First-principles data

GGA-PBEsol run on Zn5Rh2La (010) surface in Immm, film 7.5 angstroms in thickness finished: DOS within ~0.2 eV of E_F = 0.463 states/eV per atom
GGA-PBEsol run on AlMn (101) surface in P4/mmm, film 12.8 angstroms in thickness finished: specific surface energy = 2.02 J m⁻²
PBEsol+DMFT run on MnAlSi in P4/nmm finished: largest long-lived d-shell local moment in the paramagnetic state = 1.426 μ_B, largest instantaneous d-electron local moment = 2.264 μ_B, m*/m_band = 3.130
HSE run on Rh4La2Ge3Si in P-4m2 finished: DOS within ~0.4 eV of E_F = 0.456 states/eV per atom
r2SCAN+rVV10 run on Ni2Pd (10-10) surface in P-3m1, film 9.0 angstroms in thickness finished: work function Φ = 4.73 eV
PBEsol+D3(BJ) run on LiCs2PO4 in Cmc2_1, neutral V_{Li} defect, simulation box of 32 atoms finished: net spin magnetisation per cell = 1 μ_B, maximum atom-resolved spin moment = 0.183 μ_B
r²SCAN run on ordered In0.2Ga0.8Sb (100) surface in I-4, film 19.6 angstroms in thickness finished: E_vac − E_CBM = 3.97 eV
HSE12s run on Al2Rb2Se3S in P1 finished: computed bandgap energy = 3.79 eV
HSE run on μ-Ni6Ta7 (10-11) surface, film 8.3 angstroms in thickness (remark: doubtful: it includes the strain energy of another functional's geometry) finished: specific surface energy = 2.96 J m⁻²
r2SCAN+rVV10 run on BiPd2 in P-62m, Ni_{Pd} defect (13-fold site), 1 out of 18 finished: DOS within ~0.4 eV of E_F = 0.487 states/eV per atom
LDA+SOC run on Al5W in P6_322, Co_{W} defect, Co doping level: 12.5% finished: DOS within ~0.4 eV of E_F = 0.235 states/eV per atom
HSE run on TlCs2As (010) surface in P2_1/m, film 5.0 angstroms in thickness finished: ionization energy = 1.74 eV
GGA-PBEsol run on LaPd4Sn2 in I4/mcm (remark: without LO-TO splitting) finished: ω_max(Γ) = 219 cm⁻¹
AM05 run on LiZrRhSn in F-43m, Ni substituting for Rh, 1 in 8 (remark: doubtful: the moment doesn't fit the electron count, so bands are partly filled on this k-mesh) finished: computed width of the largest electronic gap close to E_F = 1.083 eV, computed HOMO-LUMO energy gap ΔE_HL = 0.000 eV
r2SCAN+rVV10+SOC run on Au2Y7Te2 in Imm2, Ag_{Au} defect, 1 out of 6 finished: DOS within ~0.4 eV of E_F = 0.852 states/eV per atom
r²SCAN run on Pt5P2 in C2/c, Ni_{Pt} defect (site 3 of 3), Ni doping level: 3.33% finished: a-axis lattice constant = 10.86 angstrom, length of lattice vector b = 5.401 angstrom, lattice constant c = 7.435 angstrom, average distance from the dopant site to its 10 nearest neighbors = 2.676 angstrom, volume change per atom = -0.700 %